Computed values

| Crystal | System | Method | Remark | ¹⁷O quadrupole coupling constant (C_Q) [MHz] |
|---|---|---|---|---|
| amorphous InGaZnO$_{4}$ (a-InGaZnO$_{4}$) | O atom (bonded to 2 In, 1 Ga and 1 Zn at 1.86 to 2.34 Å), defect-free, melt-quenched sample 6 | r²SCAN with semicore states | such values missed their lab check; a learned potential made the glass | -3.55 |